Calculated properties

Crystal, Symmetry, Method, Hill shear modulus [GPa], E_Hill [GPa], Maximum phonon frequency at Γ (simulation cell) [1/cm], Mixing energy relative to ZnTe and BeTe in the F-43m structure [meV per atom], ν_VRH, Isotropic aggregate VP [km/s]
Be1 Te4 Zn3, "P-43m, No. 215", DFT-PBEsol, 27.36, 70.05, 429.3, 11.63, 0.280, 3.990